Simulation summary

Q: What does MS1 give for the point defect H$_{\mathrm{i}}^{0}$ in LaInF$_{6}$ (space group Fm-3m) (32-atom supercell, elemental reference states) (remark: doubtful: it includes the strain energy of another functional's geometry)?
A: The formation enthalpy is 2.29 eV.

Q: What does PBEsol give for the point defect V$_{\mathrm{Ti}}^{0}$ (next to 4 C and 2 N) in Ti$_{5}$CN$_{4}$ (space group I4/mmm) (50-atom supercell, elemental reference states)?
A: The formation enthalpy is 6.09 eV.

Q: What does PBEsol give for the point defect Vac$_{\mathrm{P}}^{0}$ in CrVO4-type PVO$_{4}$ (space group Cmcm) (36-atom supercell, elemental reference states) (remark: not the ground state)?
A: The formation enthalpy is 3.18 eV.

Q: What does r²SCAN+D3(BJ)+SOC give for a neutral Te-on-Sb antisite (site 3 of 3) in Sb3AsTe3 (space group C2/m) (42-atom cell, from the pure elements) (remark: doubtful: it includes the strain energy of another functional's geometry)?
A: The formation enthalpy is 1.02 eV.

Q: What does WC give for the point defect V$_{\mathrm{Nb}}^{0}$ in Nb$_{4}$InTe$_{4}$Se$_{4}$ (space group F-43m) (52-atom supercell, elemental reference states) (remark: doubtful: it includes the strain energy of another functional's geometry)?
A: The formation enthalpy is 2.70 eV.

Q: What does PET-OMAD-S (machine-learned potential) give for the point defect H$_{\mathrm{i}}^{0}$ in MoGa$_{3}$ (space group P4$_{2}$/mnm) (Ga-rich limit, 32-atom supercell)?
A: The formation enthalpy is -0.12 eV.

Task: estimate the r2SCAN result for the point defect Pt$_{\mathrm{Sn}}^{0}$ in half-Heusler MgPtSn (24-atom supercell, elemental reference states) (remark: doubtful).
Answer: formation enthalpy 1.23 eV

Q: What does PBEsol give for the point defect Sb$_{\mathrm{Cu}}^{0}$ (site 2 of 3) in Sr$_{2}$Cu$_{4}$AsSb$_{3}$ (space group P-4m2) (30-atom supercell, elemental reference states)?
A: The formation enthalpy is 1.79 eV.

Task: estimate the MACE-MPA-0 (machine-learned potential) result for a neutral C vacancy (site 2 of 2) in Zr4Nb2C3N3 (space group C2/m) (36-atom cell, from the pure elements).
Answer: formation enthalpy 1.59 eV

Task: estimate the AM05 result for the point defect V$_{\mathrm{Sb}}^{0}$ in Mg$_{2}$Pt$_{5}$Sb (space group Pbam) (32-atom supercell, elemental reference states) (remark: doubtful: it includes the strain energy of another functional's geometry).
Answer: formation enthalpy 2.23 eV

Q: What does PBEsol give for a neutral La-on-In antisite in La3Rh2AgIn3 (space group P31m) (27-atom cell, from the pure elements)?
A: The formation enthalpy is 0.61 eV.

Task: estimate the HSE06 result for the point defect Sb$_{\mathrm{Te}}^{0}$ (next to 2 Bi, 3 Li and 1 Sb) in Li$_{2}$BiSbTe$_{4}$ (space group P2/m) (32-atom supercell, elemental reference states) (remark: doubtful: it includes the strain energy of another functional's geometry).
Answer: formation enthalpy 1.35 eV

Q: What does PET-OMAD-S (machine-learned potential) give for the point defect V$_{\mathrm{Ag}}^{0}$ (site 4 of 5) in Ag$_{5}$In$_{3}$ (space group P3m1) (Ag-rich limit, 32-atom supercell)?
A: The formation enthalpy is 0.69 eV.

Task: estimate the r²SCAN+SOC result for a neutral S vacancy (6-fold site) in NaCdSbS3 (space group C2/c) (24-atom cell, from the pure elements) (remark: doubtful: it includes the strain energy of another functional's geometry).
Answer: formation enthalpy 2.31 eV

Task: estimate the BLYP result for a neutral Ge vacancy (next to 3 Ca and 6 Mg) in CaMgGe (space group P31m) (27-atom cell, from the pure elements) (remark: doubtful: it includes the strain energy of another functional's geometry).
Answer: formation enthalpy 2.69 eV

Task: estimate the r²SCAN+rVV10 result for the point defect V$_{\mathrm{Ni}}^{0}$ (site 2 of 2) in Sc$_{5}$PdNi$_{4}$ (space group P4/mmm) (40-atom supercell, elemental reference states) (remark: doubtful: it includes the strain energy of another functional's geometry).
Answer: formation enthalpy 1.44 eV

Task: estimate the HSE06 result for a neutral Sn vacancy in Sr3PdSn3Bi2 (space group P31m) (27-atom cell, from the pure elements) (remark: doubtful: it includes the strain energy of another functional's geometry).
Answer: formation enthalpy 0.44 eV

Q: What does r²SCAN+SOC give for the point defect V$_{\mathrm{As}}^{0}$ (site 2 of 3) in Ba$_{2}$AuCu$_{3}$As$_{4}$ (space group P-4m2) (40-atom supercell, elemental reference states) (remark: doubtful: it includes the strain energy of another functional's geometry)?
A: The formation enthalpy is 0.83 eV.

Q: What does r2SCAN give for the point defect V$_{\mathrm{Zn}}^{0}$ (next to 3 Au, 4 Cu, 1 Ni and 6 Zn) in NiAuCu$_{2}$Zn$_{4}$ (space group R-3m) (32-atom supercell, elemental reference states)?
A: The formation enthalpy is 1.02 eV.

Task: estimate the PBEsol result for the point defect Vac$_{\mathrm{Al}}^{0}$ in V$_{2}$AlN (space group P6$_{3}$/mmc) (32-atom supercell, elemental reference states).
Answer: formation enthalpy 2.51 eV

Task: estimate the PET-OMat-S (machine-learned potential) result for the point defect Zn$_{\mathrm{i}}^{0}$ in SrPd$_{2}$Zn (space group C2/m) (36-atom supercell, elemental reference states).
Answer: formation enthalpy 2.00 eV

Task: estimate the r2SCAN result for a neutral Fe-on-Ti antisite in Ti3FeAl3Si2 (space group P31m) (27-atom cell, from the pure elements).
Answer: formation enthalpy 1.87 eV

Task: estimate the PBEsol result for the point defect Zn$_{\mathrm{Al}}^{0}$ in CaZnAl (space group C2/m) (36-atom supercell, elemental reference states).
Answer: formation enthalpy 0.10 eV

Task: estimate the r²SCAN+SOC result for the point defect V$_{\mathrm{Nb}}^{0}$ in TiNbZn$_{4}$ (space group F-43m) (24-atom supercell, elemental reference states).
Answer: formation enthalpy 1.74 eV